{"formula": "cubic copper", "sg": "Fm3̄m, no. 225", "case": "Si impurity on the (111) surface, unreconstructed, with the B step (close-packed, with a triangular microfacet), on the vicinal (332) surface with terraces 11.7 Å wide, one Si per 7.6 Å of step, with Si attached to the step as an adatom", "xc": "PBEsol", "remark": "converged only to about 0.04 eV", "change in the work function from the clean surface's [eV]": 0.15}
{"formula": "hexagonal ruthenium", "sg": "P6₃/mmc, no. 194", "case": "Al impurity on the (0001) surface, unreconstructed, with the A step (close-packed, with a square microfacet), on the vicinal (01-19) surface with terraces 10.5 Å wide on average, between A and B steps in turn, one Al per 8.1 Å of step, with Al attached to the step as an adatom", "xc": "PBEsol", "remark": "converged only to about 0.04 eV", "change in the work function from the clean surface's [eV]": -0.03}